First-principles data

formula	system	theory	remark	intrinsic-atomic-orbital (IAO) charge of Si (ground state) [e]
SiO2 on Si(111)	Si atom (bonded to 1 H at 1.71 Å and 4 Si at 2.35 to 2.54 Å; bonded to the added H; 3.6 Å into the Si from the interface) at interstitial H (charge -1; 3.0 Å into the Si from the interface) in a stack	DFT-HSE06	one small model of the interface	0.08